Simulation summary

Formula  Symmetry  Case  Method  Remark  Result  expt.
CdZn3O4  Pm, monoclinic  Cu_Zn (site 1 of 3), 1 in 12  PBE+U  -  total spin magnetic moment of the cell 1 Bohr magnetons; highest spin moment of any atom 0.726 Bohr magnetons  -
AlVO4 (aluminum orthovanadate)  I-4m2, tetragonal  (100) facet, 7.4 Å film  SCAN  doubtful: it includes the strain energy of another functional's geometry  E_surf 0.47 J m⁻²  -
In3P2Sb  Pm, monoclinic  -  PBE  -  calculated band gap 0.00 eV  -
Pt2SSe3  Pm, monoclinic  2D sheet, 2 layers  r2SCAN  doubtful  E_vac − E_CBM 4.56 eV  -
MoAlB MAB phase(001)  -  9.3 Å film  r2SCAN+rVV10  -  E_vac − EF 4.44 eV  -
Mg3Zn3Te2Se4  Cm, monoclinic  -  PBEsol  -  directional harmonic mean hole mass ⟨1/mh*⟩⁻¹ 0.331 mₑ; Hill shear modulus 17.69 GPa; E_Hill 47.50 GPa; max. Γ phonon freq. (computed cell) 306.9 cm^-1; MgZnTe2–MgZnSe2 mixing energy (P3m1 endmembers as reference) 7.397 meV/atom; Hill-averaged Poisson ratio 0.342  -
ZrTi2C  P63/mmc  (11-20) surface, 4.5 Å film  PBEsol  -  E_surf 2.45 J m⁻²  -
o-hafnium dioxide(100)  Pca21, orthorhombic  5.2 Å film  PBE  -  E_vac − E_CBM 3.08 eV  HfO2 (phase not stated): electron affinity 2.7 eV
MgCd3O4  Amm2  (010) surface, 13.0 Å film  PBEsol  -  E_vac − E_CBM 5.02 eV  -
delafossite CuInO2  R-3m  (11-20) surface, 5.0 Å film  r2SCANh  -  calculated band gap 1.22 eV  -
NbMo  Cmmm  (100) surface, 6.5 Å film  PBE  -  mean density of states in a window of roughly ±0.2 eV centred on EF 1.890 states/eV per atom  -
Ba2GeSi  Amm2, orthorhombic  -  AM05  doubtful: it includes the strain energy of another functional's geometry  heat of formation -0.62 eV per atom  -